Calculated properties

## YVIr2Sb2 (Pmn21)
PET-MAD-S 1.6 (machine-learned potential) results
heat of formation: -0.69 eV atom⁻¹

## SrCu3Si4O12 (Im-3)
HSE06 results
remark: doubtful: it includes the strain energy of another functional's geometry
heat of formation: -2.12 eV atom⁻¹

## Bi₄SnTe₄ (C2/m)
PET-OMat-S (machine-learned potential) results
heat of formation: -0.09 eV atom⁻¹

## Rb₃CoH₆ (Fm-3m)
MACE-MPA-0 (machine-learned potential) results
heat of formation: -0.22 eV atom⁻¹

## Mg₂LaTaO₆ (C2/m)
SCAN results
remark: doubtful: it includes the strain energy of another functional's geometry
heat of formation: -3.16 eV atom⁻¹

## Co₆HfTiNbSi₆ (Fmm2)
HSE06 results
heat of formation: -0.49 eV atom⁻¹

## SbGaO2S (P4mm)
LDA results
heat of formation: -1.43 eV atom⁻¹

## Hf₄Ag₃PdCu₄ (Cmmm)
HSE06 results
remark: doubtful: it includes the strain energy of another functional's geometry
heat of formation: -0.16 eV atom⁻¹